Q: What does hybrid DFT (HSE06) give for a nearest-neighbor Cl_O–Ta_Zr pair in monoclinic zirconium oxide (charge 0, spin 1, on the O site with 3 Zr at a mean 2.09 Å, about C1 symmetry, nucleus: Ta with 6 O at 2.10 to 2.22 Å and 1 Cl at 2.36 Å, part of the defect and with the most spin) (remark: transition-metal guests' couplings missed their lab check; the orbital term is left out, and may be large; the isotropic part lacks core polarization; in a test radical the isotropic part was over 25% off the all-electron value)?
A: The axial ¹⁸¹Ta hyperfine coupling b (A∥ = a + 2b) is 19.4 MHz.